Calculated properties

Q: What does rev-vdW-DF2//r²SCAN+rVV10 give for the etch reaction MnCl2(s) + Hhfac(g) → MnCl(hfac)(g) + HCl(g) of bulk MnCl2 crystal (R-3m) (remark: only r2SCAN+rVV10 has a lab check's verdict)?
A: The ΔE_rxn per atom removed (overall reaction) is 1.79 eV.